{"formula": "HfSi4C5", "sg": "I-4", "case": "neutral silicon-on-carbon antisite defect (Si(C)) (next to 1 Hf and 3 Si), vs. pure elements, 40 atoms/cell", "xc": "DFT (r2SCAN)", "defect formation enthalpy ΔH_f [eV]": 3.5}
{"formula": "Ge4SSeTe2", "sg": "Pm", "case": "neutral germanium vacancy (V(Ge)) (next to 1 Se and 2 Te), vs. pure elements, 32 atoms/cell", "xc": "r²SCAN+rVV10", "remark": "doubtful: it includes the strain energy of another functional's geometry", "defect formation enthalpy ΔH_f [eV]": 1.6}
{"formula": "TaNbW2Se8", "sg": "Pmm2", "case": "neutral niobium-on-tungsten antisite defect (Nb(W)) (site 2 of 2), vs. pure elements, 24 atoms/cell", "xc": "DFT (LDA)", "remark": "doubtful: it includes the strain energy of another functional's geometry", "defect formation enthalpy ΔH_f [eV]": -1.2}
{"formula": "Y2Al3N5", "sg": "R-3m", "case": "neutral yttrium vacancy (V(Y)), vs. pure elements, 40 atoms/cell", "xc": "MACE-MPA-0 (machine-learned potential)", "defect formation enthalpy ΔH_f [eV]": 4.8}
{"formula": "Sr4Bi3", "sg": "I-43d", "case": "neutral strontium vacancy (V(Sr)), Sr-rich case, periodic cell with 28 atoms", "xc": "PET-OMat-S (machine-learned potential)", "defect formation enthalpy ΔH_f [eV]": 2.9}
{"formula": "Sn2Si3Ge5", "sg": "Cm", "case": "neutral germanium vacancy (V(Ge)) (site 5 of 5), vs. pure elements, 30 atoms/cell", "xc": "DFT (r2SCAN)", "remark": "doubtful: it includes the strain energy of another functional's geometry", "defect formation enthalpy ΔH_f [eV]": 1.7}
{"formula": "Ta2Nb3N5", "sg": "P-6m2", "case": "neutral Ta vacancy, 40-atom cell, from the pure elements", "xc": "DFT (PBEsol)", "defect formation enthalpy ΔH_f [eV]": 3.9}
{"formula": "GeSb2Te4", "sg": "R-3m", "case": "neutral Sb vacancy, 28-atom cell, from the pure elements", "xc": "DFT (PBEsol)", "defect formation enthalpy ΔH_f [eV]": 0.7}
{"formula": "La2MnFeSi2", "sg": "P-4m2", "case": "neutral manganese vacancy (V(Mn)), vs. pure elements, 24 atoms/cell", "xc": "DFT (PBE)", "defect formation enthalpy ΔH_f [eV]": 1.0}
{"formula": "CdInGaSe4", "sg": "I-4", "case": "neutral interstitial hydrogen (H(i)), vs. pure elements, 35 atoms/cell", "xc": "DFT (PBE)", "remark": "doubtful", "defect formation enthalpy ΔH_f [eV]": 1.3}
{"formula": "Ta3Nb2C5", "sg": "R-3m", "case": "neutral tantalum vacancy (V(Ta)) (site 1 of 2), vs. pure elements, 40 atoms/cell", "xc": "SevenNet-l3i5 (machine-learned potential)", "defect formation enthalpy ΔH_f [eV]": 4.0}
{"formula": "Si2N2O", "sg": "Cmc21", "case": "neutral N vacancy, 30-atom cell, from the pure elements", "xc": "DFT (PBEsol)", "defect formation enthalpy ΔH_f [eV]": 5.6}
{"formula": "InGaS2", "sg": "P-6m2", "case": "neutral indium-on-gallium antisite defect (In(Ga)), vs. pure elements, 32 atoms/cell", "xc": "PET-OMat-S+D3(BJ) (machine-learned potential)", "defect formation enthalpy ΔH_f [eV]": 0.2}
{"formula": "CdZnSeTe", "sg": "P3m1", "case": "neutral Cd-on-Te antisite, 36-atom cell, from the pure elements", "xc": "DFT (LDA)", "remark": "doubtful: it includes the strain energy of another functional's geometry", "defect formation enthalpy ΔH_f [eV]": 3.2}
{"formula": "Li4NI", "sg": "R-3m", "case": "neutral lithium vacancy (V(Li)) (6-fold site), vs. pure elements, 24 atoms/cell", "xc": "SevenNet-0 (machine-learned potential)", "defect formation enthalpy ΔH_f [eV]": 0.6}
{"formula": "TiSiC2", "sg": "P3m1", "case": "neutral C vacancy (site 8 of 8), 48-atom cell, from the pure elements", "xc": "PET-OMat-S (machine-learned potential)", "defect formation enthalpy ΔH_f [eV]": 0.8}
{"formula": "GaN", "case": "neutral native gallium interstitial (Ga(i)), N-rich case, periodic cell with 36 atoms", "xc": "WC", "remark": "doubtful: it includes the strain energy of another functional's geometry", "defect formation enthalpy ΔH_f [eV]": 9.1}
{"formula": "cubic Rb2SnBr6", "case": "neutral native bromine interstitial (Br(i)), vs. pure elements, 36 atoms/cell", "xc": "DFT (r2SCAN)", "remark": "doubtful: it includes the strain energy of another functional's geometry", "defect formation enthalpy ΔH_f [eV]": 1.9}
{"formula": "TaWS3Te", "sg": "P3m1", "case": "neutral native sulfur interstitial (S(i)), vs. pure elements, 24 atoms/cell", "xc": "r²SCAN+rVV10", "defect formation enthalpy ΔH_f [eV]": 3.5}
{"formula": "CuCrS2", "sg": "R3m", "case": "neutral native sulfur interstitial (S(i)), vs. pure elements, 28 atoms/cell", "xc": "MACE-MPA-0 (machine-learned potential)", "defect formation enthalpy ΔH_f [eV]": 1.8}
{"formula": "ZrSi4GeN8", "sg": "I-4", "case": "neutral Ge-on-Si antisite, 28-atom cell, from the pure elements", "xc": "DFT (PBE)", "defect formation enthalpy ΔH_f [eV]": 2.4}
{"formula": "MgCd2Zn3O6", "sg": "Cm", "case": "neutral native oxygen interstitial (O(i)), vs. pure elements, 36 atoms/cell", "xc": "PBE+D3", "remark": "doubtful: it includes the strain energy of another functional's geometry", "defect formation enthalpy ΔH_f [eV]": 0.9}
{"formula": "W3MoSe4Te4", "sg": "Pm", "case": "neutral tellurium vacancy (V(Te)) (site 2 of 4), vs. pure elements, 24 atoms/cell", "xc": "rVV10", "defect formation enthalpy ΔH_f [eV]": 2.5}
{"formula": "Co3PdSi4", "sg": "R3", "case": "neutral silicon vacancy (V(Si)) (next to 6 Co, 1 Pd and 6 Si), vs. pure elements, 32 atoms/cell", "xc": "optB88-vdW", "remark": "doubtful: it includes the strain energy of another functional's geometry", "defect formation enthalpy ΔH_f [eV]": 0.5}
{"formula": "SrGa2H2", "sg": "P-3m1", "case": "neutral gallium vacancy (V(Ga)), vs. pure elements, 40 atoms/cell", "xc": "DFT (r2SCAN)", "remark": "doubtful", "defect formation enthalpy ΔH_f [eV]": 2.3}
{"formula": "InGaO3", "sg": "R3c", "case": "neutral indium-on-gallium antisite defect (In(Ga)), vs. pure elements, 40 atoms/cell", "xc": "DFT (r2SCAN)", "remark": "doubtful: it includes the strain energy of another functional's geometry", "defect formation enthalpy ΔH_f [eV]": 0.9}
{"formula": "Zn4Si3GeN8", "sg": "P1", "case": "neutral silicon vacancy (V(Si)) (site 2 of 3), vs. pure elements, 32 atoms/cell", "xc": "MACE-MPA-0+D3(BJ) (machine-learned potential)", "defect formation enthalpy ΔH_f [eV]": 11.1}
{"formula": "HfZrN", "sg": "Pmn21", "case": "neutral hafnium vacancy (V(Hf)), vs. pure elements, 24 atoms/cell", "xc": "r²SCAN+SOC", "remark": "doubtful: it includes the strain energy of another functional's geometry", "defect formation enthalpy ΔH_f [eV]": 4.0}
{"formula": "TaNb3N4", "sg": "Imm2", "case": "neutral N vacancy (next to 5 Nb and 1 Ta), 32-atom cell, from the pure elements", "xc": "PET-OMAD-S (machine-learned potential)", "defect formation enthalpy ΔH_f [eV]": 2.3}
{"formula": "CaMg14Nb", "sg": "P-6m2", "case": "neutral Mg interstitial, 48-atom cell, from the pure elements", "xc": "DFT (r2SCAN)", "remark": "doubtful: it includes the strain energy of another functional's geometry", "defect formation enthalpy ΔH_f [eV]": 1.6}
{"formula": "Mo2S3Se", "sg": "P3m1", "case": "neutral interstitial fluorine (F(i)), vs. pure elements, 24 atoms/cell", "xc": "rVV10", "remark": "doubtful: it includes the strain energy of another functional's geometry", "defect formation enthalpy ΔH_f [eV]": -0.5}
{"formula": "Hf3InN4", "sg": "Pm-3m", "case": "neutral hafnium-on-indium antisite defect (Hf(In)), vs. pure elements, 32 atoms/cell", "xc": "DFT (PBE)", "defect formation enthalpy ΔH_f [eV]": -4.6}